DFT results

Formula	Space group	Theory	Atomic volume [Å³ per atom]
ordered Na0.5Li0.5FeO2	Imma	r2SCAN+U	9.9
Cu3Be2F13	R-3	DFT (r2SCAN)	11.8